Relaxed structures from a DFT study of these cases:
- a Ge dangling bond (backed by three Ge) with added SH near the interface of Al2O3 on Ge(001)
- a Ge dangling bond (backed by three Ge) near the interface of Al2O3 on Ge(001)

They can include metastable forms and reference structures, such as a clean host or a free molecule. Learned potentials proposed many of the starting structures, and made any amorphous part.

A periodic cell (Al52Ge96H4O90S), relaxed in HSE06:
243
Lattice="11.3521 0 0 0 11.3521 0 0.9681 0.4424 29.8057" pbc="T T T"
O 8.544 8.749 0.094
Ge 2.096 1.954 0.516
Ge 4.41 4.241 0.479
Ge 5.023 10.559 0.472
Ge 7.471 1.441 0.673
Ge 7.495 7.448 0.836
Ge 10.624 5.017 0.948
Ge 1.124 6.627 0.877
Ge 9.884 9.726 0.865
Ge 3.365 0.33 1.922
Ge 0.323 3.027 1.896
Ge 5.987 2.961 1.932
Ge 3.121 5.772 1.958
Ge 5.88 8.812 2.011
Ge 0.246 8.54 2.117
Ge 8.787 0.096 2.176
Ge 8.833 5.922 2.279
Ge 1.76 10.173 3.257
Ge 10.287 1.587 3.393
Ge 7.313 4.425 3.439
Ge 4.487 7.29 3.356
Ge 4.639 1.634 3.518
Ge 1.758 4.351 3.452
Ge 7.349 10.057 3.561
Ge 10.202 7.335 3.712
Ge 0.363 0.182 4.805
Ge 8.806 2.997 4.809
Ge 5.92 5.889 4.827
Ge 3.09 8.716 4.78
Ge 5.986 0.174 4.929
Ge 3.156 2.993 4.912
Ge 0.326 5.789 4.887
Ge 8.768 8.737 5.037
Ge 1.739 1.564 6.305
Ge 7.423 1.594 6.304
Ge 10.225 4.396 6.267
Ge 4.548 4.461 6.288
Ge 7.349 7.24 6.329
Ge 1.709 7.277 6.261
Ge 4.527 10.084 6.258
Ge 10.263 10.17 6.304
Ge 3.147 0.135 7.706
Ge 8.842 0.201 7.736
Ge 0.285 2.99 7.691
Ge 5.976 3.023 7.688
Ge 8.813 5.815 7.69
Ge 3.127 5.867 7.697
Ge 0.281 8.678 7.689
Ge 5.937 8.687 7.704
Ge 4.566 1.574 9.115
Ge 1.703 4.426 9.109
Ge 7.412 4.407 9.113
Ge 10.212 7.248 9.125
Ge 4.536 7.272 9.118
Ge 1.709 10.083 9.096
Ge 7.388 10.1 9.113
Ge 10.245 1.606 9.152
Ge 11.678 0.165 10.508
Ge 3.092 2.959 10.521
Ge 5.991 5.851 10.474
Ge 3.097 8.668 10.514
Ge 8.784 8.666 10.544
Ge 6.009 0.187 10.556
Ge 8.803 2.996 10.556
Ge 11.647 5.838 10.555
Ge 4.565 4.414 11.824
Ge 4.513 10.1 11.881
Ge 10.233 10.134 11.888
Ge 1.689 1.541 12.014
Ge 7.439 1.582 12.028
Ge 10.253 4.37 11.965
Ge 7.351 7.231 11.968
Ge 1.698 7.292 11.985
Ge 5.933 3.061 13.312
Ge 3.174 5.791 13.258
Ge 8.827 5.796 13.336
Ge 5.866 8.682 13.31
Ge 11.623 8.788 13.36
Ge 3.142 11.449 13.398
Ge 8.956 11.529 13.42
Ge 11.549 2.877 13.463
Ge 1.8 4.322 14.64
Ge 7.358 10.102 14.599
Ge 4.65 1.51 14.725
Ge 10.19 7.326 14.69
Ge 7.45 4.334 14.78
Ge 4.473 7.216 14.757
Ge 1.652 10.163 14.922
Ge 10.129 1.63 15.156
Ge 11.769 5.9 15.829
Ge 6.455 0.51 15.97
Ge 6.259 6.065 15.993
Ge 8.548 8.583 16.032
Ge 3.101 2.796 16.103
Ge 2.778 8.361 16.16
Ge 7.933 2.486 16.37
Ge 0.575 0.439 16.561
O 7.46 7.247 16.665
O 1.506 7.064 16.819
H 11.044 5.222 17.008
O 1.765 1.909 17.077
O 6.373 3.136 17.371
O 9.093 9.499 17.38
H 5.953 11.525 17.363
O 3.589 9.118 17.468
O 3.578 3.543 17.641
O 5.786 5.843 17.718
O 8.703 2.332 18.042
O 11.712 10.982 18.067
O 6.476 9.143 18.198
Al 5.251 4.216 18.394
Al 6.601 7.343 18.545
Al 1.837 3.141 18.566
Al 0.985 6.741 18.582
Al 4.786 9.164 18.688
O 1.685 5.077 18.795
Al 7.044 2.392 18.963
O 11.406 3.048 18.973
Al 8.353 9.353 18.986
O 5.79 1.24 19.197
O 1.257 8.308 19.177
O 10.746 6.189 19.323
O 8.142 7.561 19.382
Al 11.695 9.765 19.366
Al 9.861 2.208 19.528
O 5.061 7.665 19.571
O 6.595 3.924 19.729
O 4.363 4.765 19.821
O 10.064 9.145 19.827
O 4.457 10.378 19.923
Al 11.191 4.561 20.024
O 7.708 10.632 20.045
O 2.491 2.998 20.213
Al 6.027 11.269 20.211
O 8.11 1.864 20.321
Al 2.704 4.911 20.32
Al 9.784 7.419 20.323
O 10.265 0.68 20.543
O 9.758 3.719 20.669
O 1.361 10.674 20.68
Al 5.615 4.409 21.13
O 2.947 6.559 21.072
Al 3.097 10.454 21.08
O 1.056 4.948 21.265
Al 4.521 7.476 21.257
Al 8.548 11.639 21.334
Al 11.622 0.415 21.636
Al 8.389 3.098 21.583
O 5.647 6.107 21.693
O 11.157 7.354 21.711
O 8.767 6.959 21.811
Al 2.729 2.368 21.856
Al 1.387 6.591 21.913
O 3.45 0.631 22.002
O 3.511 8.968 21.996
O 6.258 11.493 21.984
O 4.564 3.278 22.052
O 6.237 8.487 22.112
O 0.976 1.864 22.303
O 7.256 4.198 22.324
Al 7.065 6.956 22.283
O 8.788 1.645 22.546
O 8.498 10.312 22.665
Al 10.03 7.079 23.047
Al 4.903 0.573 23.051
Al 6.758 9.846 23.103
O 11.274 10.859 23.138
O 2.576 3.222 23.479
O 1.704 6.676 23.573
Al 4.295 3.433 23.799
Al 3.855 9.039 23.751
O 5.106 10.352 23.858
Al 0.898 2.66 24.021
O 7.385 6.417 23.952
Al 9.761 10.22 23.953
Al 7.103 4.561 24.084
O 10.38 5.753 24.207
O 9.993 8.426 24.176
O 4.823 1.802 24.298
Al 8.86 1.801 24.254
O 10.299 2.853 24.353
O 4.426 7.571 24.388
O 7.37 2.73 24.539
O 5.297 4.747 24.518
Al 1.048 10.881 24.543
O 2.587 9.986 24.633
Al 12.122 5.897 24.713
O 7.125 9.091 24.833
O 1.313 1.203 25.033
O 9.029 11.538 24.968
O 0.869 4.207 25.156
Al 9.936 4.341 25.322
Al 4.892 6.316 25.439
Al 7.63 7.444 25.374
O 8.162 4.669 25.64
O 11.219 10.04 25.566
Al 10.706 8.232 25.935
Al 5.169 1.439 26.038
O 12.013 6.958 26.124
O 6.568 11.698 26.151
Al 7.304 3.196 26.292
Al 6.405 9.947 26.267
O 3.718 0.546 26.442
O 9.03 7.612 26.415
Al 3.241 10.109 26.358
O 6.328 6.864 26.475
O 2.767 3.058 26.639
Al 2.121 1.406 26.727
O 3.768 5.849 26.725
Al 8.387 11.639 26.696
O 5.663 2.944 26.799
O 8.496 2.095 26.88
Al 0.907 3.788 26.934
O 10.438 3.921 26.949
O 2.748 8.469 26.962
O 4.87 9.575 26.969
O 1.695 10.944 27.217
Al 2.118 6.798 27.279
O 7.908 9.946 27.308
Al 11.264 10.554 27.416
O 11.952 2.118 27.495
Al 3.452 4.315 27.598
O 10.689 8.905 27.635
O 9.977 11.714 27.551
Al 10.135 2.22 27.724
O 1.776 5.037 27.847
Al 8.967 8.65 27.943
Al 6.352 6.827 28.286
Al 3.831 8.59 28.438
O 6.296 5.193 28.907
S 10.478 5.921 28.906
O 7.901 7.553 28.928
H 5.535 10.491 28.936
O 2.624 1.344 29.011
O 2.444 7.332 28.99
Al 2.13 11.034 28.985
H 9.566 4.954 29.103
O 5.147 7.707 29.081
O 11.765 10.786 29.289
O 9.559 2.61 29.374
O 3.976 3.768 29.363
O 3.273 9.903 29.458
O 7.283 0.764 29.716

A periodic cell (Al52Ge96H4O90S, charge +1, net moment 1 μB), relaxed in HSE06:
243
Lattice="11.3521 0 0 0 11.3521 0 0.9681 0.4424 29.8057" pbc="T T T"
O 8.545 8.749 0.099
Ge 2.098 1.953 0.51
Ge 4.411 4.239 0.474
Ge 5.025 10.558 0.464
Ge 7.472 1.442 0.668
Ge 7.497 7.445 0.835
Ge 10.626 5.016 0.939
Ge 1.125 6.627 0.874
Ge 9.885 9.726 0.863
Ge 3.368 0.329 1.915
Ge 0.327 3.028 1.889
Ge 5.989 2.961 1.928
Ge 3.124 5.774 1.951
Ge 5.882 8.811 2.004
Ge 0.25 8.54 2.113
Ge 8.789 0.098 2.172
Ge 8.836 5.919 2.273
Ge 1.765 10.173 3.247
Ge 4.49 7.29 3.346
Ge 10.292 1.589 3.382
Ge 1.763 4.351 3.444
Ge 7.317 4.424 3.433
Ge 4.641 1.633 3.51
Ge 7.35 10.058 3.552
Ge 10.204 7.334 3.704
Ge 0.368 0.182 4.794
Ge 8.813 2.998 4.801
Ge 5.923 5.891 4.817
Ge 3.093 8.717 4.77
Ge 5.989 0.175 4.923
Ge 3.16 2.994 4.904
Ge 0.33 5.788 4.879
Ge 8.771 8.738 5.029
Ge 1.715 7.277 6.247
Ge 4.53 10.083 6.247
Ge 1.743 1.565 6.292
Ge 7.429 1.594 6.291
Ge 10.23 4.396 6.259
Ge 4.555 4.462 6.277
Ge 7.353 7.24 6.316
Ge 10.268 10.172 6.291
Ge 3.151 0.137 7.695
Ge 8.846 0.201 7.727
Ge 0.293 2.991 7.683
Ge 5.985 3.025 7.676
Ge 8.817 5.817 7.681
Ge 3.134 5.87 7.686
Ge 0.287 8.68 7.676
Ge 5.94 8.686 7.694
Ge 4.576 1.574 9.096
Ge 10.25 1.607 9.139
Ge 1.716 4.428 9.095
Ge 7.418 4.407 9.101
Ge 4.543 7.271 9.109
Ge 10.22 7.251 9.108
Ge 1.717 10.081 9.082
Ge 7.391 10.098 9.098
Ge 6.007 0.182 10.542
Ge 11.686 0.167 10.497
Ge 3.115 2.967 10.507
Ge 8.81 2.996 10.547
Ge 5.998 5.85 10.471
Ge 11.657 5.842 10.537
Ge 3.102 8.668 10.509
Ge 8.79 8.669 10.532
Ge 4.58 4.415 11.827
Ge 10.266 4.374 11.943
Ge 4.518 10.096 11.876
Ge 10.248 10.13 11.872
Ge 1.717 1.538 11.983
Ge 7.438 1.578 12.007
Ge 7.358 7.235 11.956
Ge 1.707 7.286 11.972
Ge 5.946 3.048 13.322
Ge 3.181 5.789 13.26
Ge 8.852 5.809 13.325
Ge 5.873 8.681 13.312
Ge 11.583 2.889 13.432
Ge 11.623 8.778 13.352
Ge 3.148 11.456 13.398
Ge 8.946 11.521 13.402
Ge 1.813 4.322 14.645
Ge 7.373 10.09 14.602
Ge 4.656 1.502 14.739
Ge 10.204 7.324 14.7
Ge 7.482 4.34 14.755
Ge 4.482 7.215 14.752
Ge 1.653 10.152 14.896
Ge 10.173 1.62 15.078
Ge 11.776 5.891 15.839
Ge 6.438 0.46 15.987
Ge 6.281 6.063 16.007
Ge 8.563 8.58 16.044
Ge 3.108 2.799 16.113
Ge 2.772 8.351 16.181
Ge 7.833 2.49 16.421
Ge 0.598 0.45 16.589
O 7.474 7.245 16.665
O 1.512 7.056 16.827
H 11.049 5.211 17.013
O 1.764 1.912 17.087
O 6.351 3.134 17.372
O 9.091 9.51 17.386
H 5.941 11.519 17.392
O 3.583 9.127 17.471
O 3.579 3.547 17.648
O 5.794 5.842 17.723
O 8.683 2.321 18.04
O 11.711 10.99 18.076
O 6.466 9.138 18.196
Al 5.23 4.229 18.412
Al 1.827 3.153 18.584
Al 0.982 6.741 18.599
Al 6.593 7.348 18.569
Al 4.778 9.164 18.698
O 1.684 5.078 18.801
Al 7.033 2.387 18.997
O 11.394 3.052 18.976
Al 8.357 9.356 18.996
O 5.79 1.223 19.183
O 1.255 8.317 19.167
O 10.742 6.19 19.329
O 8.141 7.565 19.386
Al 11.692 9.767 19.385
Al 9.855 2.207 19.545
O 5.052 7.665 19.579
O 6.569 3.923 19.721
O 4.351 4.778 19.834
O 10.062 9.146 19.832
O 4.45 10.379 19.928
Al 11.18 4.564 20.039
O 7.705 10.633 20.047
O 2.485 3.003 20.222
Al 6.021 11.263 20.22
O 8.105 1.873 20.338
Al 2.695 4.916 20.338
Al 9.782 7.42 20.335
O 10.257 0.679 20.547
O 9.753 3.717 20.681
O 1.355 10.677 20.687
Al 5.611 4.411 21.144
O 2.938 6.567 21.078
Al 3.092 10.458 21.091
O 1.048 4.954 21.272
Al 4.516 7.48 21.272
Al 8.536 11.633 21.353
Al 11.614 0.418 21.647
Al 8.399 3.093 21.616
O 5.645 6.11 21.696
O 11.151 7.358 21.715
O 8.763 6.958 21.815
Al 2.724 2.368 21.866
Al 1.381 6.598 21.926
O 3.45 0.634 22.005
O 3.507 8.971 22.001
O 6.262 11.504 21.985
O 4.559 3.279 22.056
O 6.234 8.49 22.111
O 0.971 1.867 22.305
O 7.249 4.196 22.323
Al 7.062 6.959 22.29
O 8.792 1.636 22.561
O 8.493 10.305 22.674
Al 4.905 0.577 23.056
Al 10.025 7.078 23.054
Al 6.755 9.838 23.118
O 11.269 10.858 23.142
O 2.572 3.223 23.483
O 1.699 6.681 23.583
Al 4.29 3.433 23.807
Al 3.851 9.041 23.757
O 5.106 10.353 23.857
Al 0.894 2.663 24.028
O 7.384 6.417 23.955
Al 9.76 10.217 23.964
Al 7.098 4.562 24.089
O 10.377 5.752 24.21
O 9.989 8.424 24.182
O 4.821 1.804 24.304
Al 8.858 1.799 24.273
O 10.294 2.856 24.357
O 4.428 7.571 24.38
O 7.367 2.734 24.54
O 5.294 4.749 24.519
Al 1.044 10.88 24.548
O 2.584 9.987 24.635
Al 12.119 5.897 24.72
O 7.121 9.088 24.839
O 1.309 1.203 25.034
O 9.024 11.533 24.977
O 0.868 4.207 25.16
Al 9.931 4.343 25.328
Al 4.89 6.319 25.439
Al 7.629 7.441 25.38
O 8.157 4.672 25.645
O 11.213 10.04 25.568
Al 10.705 8.23 25.942
Al 5.165 1.44 26.045
O 12.009 6.955 26.131
O 6.565 11.697 26.158
Al 7.299 3.199 26.296
Al 6.403 9.946 26.273
O 3.715 0.544 26.445
O 9.029 7.61 26.421
Al 3.238 10.108 26.361
O 6.324 6.865 26.478
O 2.767 3.056 26.637
Al 2.119 1.405 26.727
O 3.765 5.849 26.723
Al 8.383 11.638 26.704
O 5.659 2.947 26.803
O 8.497 2.096 26.873
Al 0.907 3.787 26.938
O 10.438 3.922 26.953
O 2.748 8.467 26.962
O 4.867 9.573 26.973
O 1.691 10.942 27.217
Al 2.118 6.795 27.28
O 7.903 9.945 27.315
Al 11.26 10.555 27.418
O 11.951 2.117 27.496
Al 3.455 4.312 27.593
O 10.687 8.906 27.64
O 9.972 11.714 27.559
Al 10.135 2.221 27.722
O 1.78 5.033 27.853
Al 8.965 8.649 27.945
Al 6.351 6.827 28.287
Al 3.832 8.59 28.438
O 6.297 5.191 28.904
S 10.476 5.921 28.902
O 7.901 7.551 28.931
H 5.534 10.489 28.93
O 2.625 1.342 29.008
O 2.445 7.333 28.99
Al 2.13 11.032 28.984
H 9.57 4.947 29.097
O 5.146 7.707 29.087
O 11.765 10.788 29.291
O 9.557 2.618 29.372
O 3.98 3.764 29.363
O 3.272 9.902 29.462
O 7.286 0.765 29.713
